Simulation summary

| Crystal | Space group | Case | Method | Result | measured |
|---|---|---|---|---|---|
| GeSi7 | P3m1 | - | TPSS | theoretical minimum direct band gap 1.014 eV | - |
| O6 Pb1 Sn1 Sr1 Ti1 | #82 | +0.75% isotropic strain within the (100) plane | LDA | cell volume per atom 12.3 Å^3/atom | - |
| Si2 Sn1 | #119 | - | PBE | cell volume per atom 25.2 Å^3/atom | - |
| Al | Fm-3m | - | PBE | polycrystalline P-wave velocity 6.717 km s⁻¹; polycrystalline transverse sound velocity 3.477 km s⁻¹; θD from elastic constants 455.8 K | longitudinal speed of sound = 6.32 km/s (at 5 MHz), transverse speed of sound = 3100 m/s, or 3.1 km/s (fcc, 293 K), Debye temperature = 398 K (representative value) |